With HSE06-D3(BJ)//r2SCAN+rVV10, we obtain for the reaction Mo(cht)(CO)2* + H2 → MoH(cht)(CO)2* + H* (with that H on an atom that held the fragment, with further changes of bonds) on Mo(cht)(CO)2*-decorated amorphous HfO2 (6.7 OH per nm²), made by Mo(cht)(CO)3 → Mo(cht)(CO)2* + CO (lateral cell area: 1.19 nm²) (remark: not checked against measurements; one patch of a glass that a learned potential made; other bonds change too; the precursor's own reaction is doubtful; the reference surface relaxed to a lower form; the saddle may be that of another motion; the surface rearranged as it relaxed) an E_TS − E_IS, with the adsorbed state as initial state (IS) of 0.90 eV and an energy of the transition state with respect to the separated reactants of 0.78 eV.
Calculations on the reaction C10H23Si* + H2 → C10H24Si + H* at a full inhibitor layer of (dimethylamino)dimethyl(octyl)silane (bound by SiMe2(nOct)(NMe2) + H* → SiC10H23* + C2H7N; 2.8 per nm²) on a-SiO2 with a surface OH coverage of 4.1 per nm² (1.45 nm² supercell, gas pressure 10 Pa) with transition-state theory on HSE06-D3(BJ)//r2SCAN+rVV10 (remark: r2SCAN+rVV10 missed its lab check on layers' densities and losses; crowded by its periodic images; one patch of a glass that a learned potential made; the reference surface relaxed to a lower form; the slab has a lower form) yield a log10(r_net / s⁻¹) per site at 150 °C, competing reactions neglected of -26.8, a log10(r_net / s⁻¹) per site at 250 °C, competing reactions neglected of -21.2, a log10(r_net / s⁻¹) per site at 350 °C, competing reactions neglected of -17.4 and a log10(r_net / s⁻¹) per site at 450 °C, competing reactions neglected of -14.7.
With transition-state theory on optB88-vdW//r2SCAN+rVV10, we obtain for the reaction [C2H6N]* + AlMe3 → Me* + [C2H6N]AlMe2 (AlMe3 = trimethylaluminium) at a full inhibitor layer of bis(dimethylamino)dimethylsilane (bound by SiMe2(NMe2)2 → SiC4H12N* + C2H6N*; 1.3 per nm²) on bare tungsten(110) (1.48 nm² supercell, gas pressure 10 Pa) (remark: not checked against measurements; from a constrained structure, not a true saddle; the top may be a constrained point on the way into the layer; with estimated vibrations) an activation energy for reaction out of the adsorbed state from the Arrhenius equation at 250 °C of 0.40 eV, a common logarithm of the forward reaction rate coefficient (per second, from the adsorbed state) at 250 °C of 5.9 and a log10 of the reaction probability per impingement at T = 250 °C of -5.5.
With optB88-vdW//r2SCAN+rVV10, we obtain for the reaction N-H* + HfCl4 → N-HfCl3* + HCl at a full inhibitor layer of phenol (bound by phenol → C6H5O* + H*; 1.7 per nm²), less one molecule per cell, on amorphous Si3N4 with surface densities of 4.3 NH2 and 4.3 NH per nm² (lateral cell area: 1.16 nm²) (remark: not checked against measurements; its edge-sharing tetrahedra may be unusually reactive; one patch of a glass that a learned potential made; the slab has a lower form) an energy of the transition state with respect to the separated reactants of -1.64 eV, an E_TS − E_IS, with the adsorbed state as initial state (IS) of 0.36 eV, a shift of the transition-state energy by the inhibitor, inhibited less uninhibited surface, each at its best site of -0.41 eV and an energy of the separated products relative to the separated reactants of -0.80 eV.
With r2SCAN+rVV10, we obtain for a full inhibitor layer of CF3C2H4SH (bound by CF3C2H4SH → C3H4SF3* + ½ H2) on bare copper(111) (6.1 molecules per nm² in a 1.48 nm² surface cell) a largest pinhole diameter after desorption of the least strongly bound molecule of 2.7 Å, a fractional coverage based on van der Waals radii of 1, a maximum pinhole diameter of 0.0 Å and a mean height of the topmost atoms of the molecules above the surface of 6.8 Å.
With r2SCAN+rVV10, we obtain for the reaction [C4H11O3Si]* + HfCl4 → Cl* + [C4H11O3Si]HfCl3* at a full inhibitor layer of butyltrihydroxysilane (bound by Si(nBu)(OH)3 → SiC4H11O3* + ½ H2; 5.1 per nm²), less one molecule per cell, on bare ruthenium(0001) (lateral cell area: 1.57 nm²) (remark: not checked against measurements; the reference layer relaxed to a lower form) a reaction energy to the adsorbed products, relative to the separated reactants of -0.85 eV.
With rev-vdW-DF2//r2SCAN+rVV10, we obtain for the reaction Ru(acac)2(CO)2 → C12H13O6Ru* + H* (by C-H scission, with the H going to the surface's N; Ru(acac)2(CO)2 = bis(acetylacetonato)dicarbonylruthenium) on bare TiN(100) (1.78 nm² cell) (remark: r2SCAN+rVV10 missed its lab check on barriers) an energy of the transition state with respect to the separated reactants of -1.53 eV.
With optB88-vdW//r2SCAN+rVV10, we obtain for the reaction Mo(CO)3(cht·H)* + H2 → MoH(CO)3(cht·H)* + H* (with that H on an atom that held the fragment) on a-TiO2 (4.1 OH nm⁻²) bearing O-Mo(CO)3(cht·H)* from O-H* + Mo(cht)(CO)3 → O-Mo(CO)3(cht·H)* (lateral cell area: 1.46 nm²) (remark: not checked against measurements; one patch of a glass that a learned potential made) a reaction energy to the adsorbed products, relative to the separated reactants of 0.28 eV.
Calculations on H2 adsorbed on Si(100)-(2×1), with one H on each dimer atom, carrying the product of MoOCl4 → MoOCl3* + Cl* (opening one of the surface's Si-Si bonds) (lateral cell area: 1.18 nm²) with transition-state theory on optB88-vdW//r2SCAN+rVV10 (remark: not checked against measurements; the precursor's own reaction is doubtful) yield a decadic logarithm of the molecular desorption rate constant in s⁻¹ at 150 °C of 12.8, a decadic logarithm of the molecular desorption rate constant in s⁻¹ at 250 °C of 12.8, a decadic logarithm of the molecular desorption rate constant in s⁻¹ at 350 °C of 12.8 and a decadic logarithm of the molecular desorption rate constant in s⁻¹ at 450 °C of 12.7.
With ωB97M-V//r2SCAN+rVV10, we obtain for the reaction Ru(C6H6)* + H2 → Ru(H2)* + C6H6 (with the co-reactant's H-H bond parted) on hydroxylated monoclinic ZrO2(-111), with 4.5 bridging OH per nm², carrying the product of Ru(C6H6)(chd) → Ru(C6H6)* + chd (lateral cell area: 1.33 nm²) (remark: not checked against measurements; a lower path may exist) an E_TS − E_IS, with the adsorbed state as initial state (IS) of 0.79 eV and an energy of the transition state with respect to the separated reactants of 0.60 eV.
Calculations on the reaction C2H5O* + H2 → EtOH + H* at a full inhibitor layer of ethanol (bound by EtOH → C2H5O* + H*; 5.1 per nm²) on bare C54-TiSi2(001) (1.57 nm² cell) with r2SCAN+rVV10 (remark: this method missed its lab check on layers' densities and losses; the reference surface relaxed to a lower form; the slab has a lower form; the surface rearranged as it relaxed) yield an E_TS − E_IS, with the adsorbed state as initial state (IS) of 0.86 eV and an energy of the transition state with respect to the separated reactants of 0.82 eV.
Calculations on ethanol adsorbed on bare cubic-phase TaN(100) with a distortion (1.54 nm² supercell, gas pressure 10 Pa) with transition-state theory on r2SCAN+rVV10 (remark: not checked against measurements; a structure isn't fully relaxed; the ideal slab's distortion is peculiar to this cell) yield a log10(equilibrium coverage) of the molecularly adsorbed species at 250 °C, as a fraction of sites and with reactions neglected of -1.0.